Computed values

We ran DFT (LDA) on orthorhombic AsIn3Sb2 (C2221) and found that its formation energy from the elements is -0.13 eV per atom.

We ran DFT-PBE on trigonal Al3As2P (P3m1) and found that its m_e* is 0.33 m₀.

We ran DFT-PBEsol on orthorhombic AgMo (Cmmm) (-3% uniaxial strain along [100]) and found that its V/N is 15.8 Å^3/atom.

When tetragonal GaO6Pb2V (P4/mmm) (at 4 GPa) is calculated with DFT-PBE, the V/N is 11.8 Å^3/atom.

When cubic Ba2BiO6Sb (Fm-3m) (+1% uniaxial strain along [111]) is calculated with DFT-PBE, the hole effective mass m_h* harmonically averaged over directions is 0.702 m₀, the E(ε) − E(0) is 0.543 meV per atom and the axial stress under uniaxial loading (tensile positive) is 1.158 GPa.

When hexagonal N5Nb3Ta2 (P-6m2) (-0.75% biaxial strain in the (0001) plane) is calculated with DFT-PBE, the lowest optical-branch frequency at the BZ center (negative for an imaginary mode) is 90.77 1/cm.

We ran DFT (r2SCAN) on hexagonal GeSi (P63mc) and found that its V/N is 21.5 Å^3/atom.

We ran DFT-PBEsol on hexagonal P2S3Sn3 (P-62m) and found that its formation energy from the elements is 0.17 eV per atom.

We ran EAM (force field) on tetragonal Co3Fe4Ni (P4/mmm) and found that its Voigt–Reuss–Hill shear modulus is 61.50 GPa, its E_Hill is 164.9 GPa, its elastic constant C11 is 302.0 GPa, its elastic constant C12 is 56.37 GPa, its elastic constant C13 is 158.9 GPa and its elastic constant C33 is 199.5 GPa.

When VReIr6 (P-6m2) is calculated with PET-OMat-S (machine-learned potential), the bulk modulus B_0 is 363 GPa.

When tetragonal HfO6Sr2Ti (P4/mmm) (+1% uniaxial strain along [100]) is calculated with DFT-PBEsol, the E(ε) − E(0) is 0.966 meV per atom and the axial stress under uniaxial loading (tensile positive) is 2.568 GPa.

We ran PW91 on zinc-blende GaN (F-43m) (+2.4% biaxial strain in the (110) plane) and found that its lowest optical-branch frequency at the BZ center (negative for an imaginary mode) is 510.4 1/cm.